## cubic Ta (Im-3m), exchange of a solute Zn atom with a neighboring Ta vacancy, jump vector (0.5, 0.5, 0.5) in fractional coordinates, jump length 2.86 Å
PBEsol results
remark: not checked against measurements
energy barrier E_b: 0.60 eV

## CaSi (Cmcm), jump of one host Ca atom into a neighboring Ca vacancy, 3.83 Å jump with fractional vector -0.5, -0.22, -0.5
r2SCAN results
remark: not checked against measurements
energy barrier E_b: 1.26 eV

## cubic W (Im-3m), exchange of a solute Cu atom with a neighboring W vacancy, jump vector (0.5, 0.5, 0.5) in fractional coordinates, jump length 2.74 Å
RPBE results
remark: not checked against measurements
energy barrier E_b: 0.47 eV

## hexagonal Ru (P6_3/mmc), exchange of a solute Ni atom with a neighboring Ru vacancy, jump vector (0.33, 0.67, 0.5) in fractional coordinates, jump length 2.64 Å
r2SCAN results
remark: not checked against measurements; not relaxed in its magnetic state
energy barrier E_b: 1.64 eV

## cubic Ag (Fm-3m), exchange of a solute Co atom with a neighboring Ag vacancy, jump vector (0, 0.5, 0.5) in fractional coordinates, jump length 2.9 Å
r2SCAN results
remark: not checked against measurements
energy barrier E_b: 0.60 eV

## orthorhombic Al6Re (Cmcm), hop of a host Al atom into an adjacent Al vacancy, 2.66 Å hop from the Al 8e site to a symmetry-equivalent site, Δr = (0.35, 0, 0) in fractional coordinates
PBEsol results
remark: not checked against measurements
energy barrier E_b: 0.28 eV

## Al8Mo3 (C2/m), jump of one host Al atom into a neighboring Al vacancy, 2.68 Å jump with fractional vector -0.05, -0.5, 0.18, from the 4i Al site whose nearest neighbor is Al at 2.68 Å to the 4i Al site whose nearest neighbor is Al at 2.68 Å, cell with β = 101°
r2SCAN results
remark: not checked against measurements
energy barrier E_b: 0.37 eV
saddle-point energy relative to the final state of the forward jump: 0.89 eV

## orthorhombic RhSi (Pnma), hop of a host Si atom into an adjacent Si vacancy, jump vector (-0.5, 0, -0.39) in fractional coordinates, jump length 3.71 Å
RPBE results
remark: not checked against measurements
energy barrier E_b: 2.55 eV

## TiSi2 (Cmcm), jump of one host Si atom into a neighboring Si vacancy, 3.13 Å jump with fractional vector 0.5, -0.19, 0, from the 4c Si site whose nearest neighbor is Si at 2.38 Å to the 4c Si site whose nearest neighbor is Si at 2.51 Å
PBEsol results
remark: not checked against measurements
energy barrier E_b: 1.55 eV
saddle-point energy relative to the final state of the forward jump: 1.71 eV

## orthorhombic PdSi (Pnma), hop of a host Pd atom into an adjacent Pd vacancy, jump vector (-0.01, -0.5, -0.38) in fractional coordinates, jump length 2.91 Å
PBEsol results
remark: not checked against measurements
energy barrier E_b: 1.60 eV

## cubic OsSi (Pm-3m), hop of a host Os atom into an adjacent Os vacancy, jump vector (1, 0, 0) in fractional coordinates, jump length 2.94 Å
PBEsol results
remark: not checked against measurements
energy barrier E_b: 4.53 eV

## LuSi (Cmcm), jump of one host Lu atom into a neighboring Lu vacancy, 3.75 Å jump with fractional vector 0, 0, -1
RPBE results
remark: not checked against measurements
energy barrier E_b: 3.24 eV

## orthorhombic Al2Ti (Cmmm), hop of a host Al atom into an adjacent Al vacancy, Al(2d) → Al(4j), jump distance 2.86 Å, fractional displacement (0.5, -0.17, 0), cell with a < b
PBEsol results
remark: not checked against measurements
energy barrier E_b: 1.01 eV
saddle-point energy relative to the final state of the forward jump: 1.52 eV

## TaSi2 (P6222), jump of one host Ta atom into a neighboring Ta vacancy, 3.24 Å jump with fractional vector 0.5, 0, -0.33
r2SCAN results
remark: not checked against measurements
energy barrier E_b: 5.62 eV

## cubic Rh (Fm-3m), exchange of a solute Ta atom with a neighboring Rh vacancy, jump vector (0, 0.5, 0.5) in fractional coordinates, jump length 2.69 Å
r2SCAN results
remark: not checked against measurements
energy barrier E_b: 1.73 eV

## cubic Cu (Fm-3m), exchange of a solute Ta atom with a neighboring Cu vacancy, jump vector (0, 0.5, 0.5) in fractional coordinates, jump length 2.53 Å
r2SCAN results
remark: not checked against measurements; may depend on the cell's size
energy barrier E_b: 0.55 eV

## orthorhombic ZrSi2 (Cmcm), hop of a host Si atom into an adjacent Si vacancy, Si(4c) → Si(4c) jump between equivalent sites, d = 2.6 Å, fractional displacement (-0.5, 0, -0.5), site with nearest neighbor Si at 2.60 Å
RPBE results
remark: not checked against measurements
energy barrier E_b: 0.76 eV

## orthorhombic ZrSi (Cmcm), hop of a host Si atom into an adjacent Si vacancy, jump vector (-1, 0, 0) in fractional coordinates, jump length 3.77 Å
PBEsol results
remark: not checked against measurements
energy barrier E_b: 3.85 eV

## Cu2Al3 (P-3m1), jump of one host Al atom into a neighboring Al vacancy, 2.94 Å jump with fractional vector 0.33, 0.67, 0.35, from the 1a Al site to the 2d Al site
r2SCAN results
remark: not checked against measurements
energy barrier E_b: 0.53 eV
saddle-point energy relative to the final state of the forward jump: 0.79 eV